{"formula": "slab model of the orthorhombic Pca21 HfO2 (100) surface (free-standing, 6 cation layers)", "case": "polar axis along c, 1×2 supercell, clean surfaces, 2 Sc substituting for Hf in the second cation layer, 1 O vacancy, both per 51 Å² supercell", "xc": "LDA on r2SCAN+rVV10 geometries", "remark": "the same calculation in r2SCAN+rVV10 missed its lab check; the doped film is only metastable with the dopants in the middle; includes a rearrangement of a face with the dopants in the middle", "segregation energy from the film center, negative if favorable [eV per Sc]": -0.153}
{"formula": "suspended 6-cation-layer-thick TiO2 membrane cut parallel to the (101) plane of anatase (I41/amd)", "case": "(2×1) surface supercell, unpassivated, 2 Sc_Ti + 1 V_O per 39 Å², dopants in the top cation layer", "xc": "PBEsol on r2SCAN+rVV10 geometries", "remark": "the same calculation in r2SCAN+rVV10 missed its lab check", "segregation energy from the film center, negative if favorable [eV per Sc]": 0.018}